Calculated properties

The (100) surface of Fe4Pt2Pd2Ni in C2/m (5.4 Å film) was studied in hybrid DFT (HSE06) (remark: doubtful: it includes the strain energy of another functional's geometry), where its γ_surf equals 1.8 J m-2.

Ga3AlN3P in Pm, monoclinic was studied in revPBE0, where its calculated max. energy gap near E_F equals 1.512 eV and its calculated energy gap between occupied and unoccupied states equals 1.512 eV.